Simulation summary

crystal	space group	functional	remark	result
CoMn2Ge	F-43m, #216	rSCAN	doubtful: the run may have ended in a false, metastable or unconverged electronic or spin state	density of states within about 0.2 eV of the Fermi level 0.485 states/eV per atom; mean Fermi velocity 4.028 10⁵ m/s; spin polarisation near the Fermi level -23.47 %; largest spin moment on one atom 3.776 μB
ThCr2Si2-type Co2SrSi2	I4/mmm, #139	DFT-PBEsol	-	resistivity at 300 K 17.9 μΩ cm
GaInAlBSbAs3	Pm, #6	DFT-HSE06	-	volume 22.9 Å³/atom
Li5Cu	P4/mmm	DFT-PBEsol	-	density of states within about 0.2 eV of the Fermi level 0.433 states/eV per atom